Calculated properties

crystal & case & method & remark & vertical defect level above the valence band edge of amorphous ZrO$_{2}$, charge state 0 to +1 [eV] & structural relaxation energy after vertical charging, q = 0 to q = +1 [eV] & ΔQ between the relaxed geometries of charge states +1 and 0 [amu^½ Å] \\
\hline
interstitial H near the interface of amorphous ZrO2 on amorphous Al2O3 & 4.2 Å into the amorphous ZrO2 from interface 2, bonded to 1 O at charge +1, bonded to 2 Zr at charge -2 & HSE06 & one site in one model; a metastable level; the glass itself may hold the carrier; the H stays a proton, with its electrons on the stack's own atoms; this method missed its lab check; includes rebonding & 3.36 & 1.25 & 13.2 \\